HSE run on triclinic TmCuW2O8 in P-1 (remark: 4f levels left out) finished: calculated Eg (direct) = 2.66 eV
HSE run on monoclinic TlAl2SbO6 in C2/m finished: calculated Eg (direct) = 4.71 eV
GGA-PBE run on gamma-LiFeO2 in I41/amd finished: calculated Eg (direct) = 0.58 eV
r²SCAN run on hexagonal vanadium monoxide in P-62m finished: calculated Eg (direct) = 0.13 eV